Within DD-r2SCANH, MgCdZn₂TeSe₃ (space group Cm, No. 8) is found to have a computed E_g of 2.6 eV.

Within PET-MAD-S 1.6 (machine-learned potential), half-Heusler LiAlSn (remark: without LO-TO splitting) is found to have an ω_max(Γ) of 282 cm^-1.

Ga3AlAs4 (space group Pmm2) was studied in DFT (PBEsol), where its V/N equals 23 A^3/atom.

LaTaNi2Ge2 (space group P-3m1) was studied in r2SCAN meta-GGA, where its computed E_g equals 0.0 eV.

Within PBEsol+D3(BJ), Cs2Be2Br5Cl (space group Cm) is found to have a computed E_g of 4.5 eV.

Zr₅Cr (space group P4/mmm, No. 123) was studied in OFR2, where its total magnetic moment per atom equals 0.4 μB per atom.

Within MACE-MPA-0 (machine-learned potential), Ag₂SnCdCl₆ (space group R3, No. 146) is found to have a lowest ω_opt(Γ) (< 0 if imaginary) of 31.54 cm^-1.

Within r2SCAN+SOC, MoTa₂W₃ (space group P2/m, No. 10) is found to have an average DOS within approximately ±0.2 eV of the Fermi level of 0.440 states/eV per atom.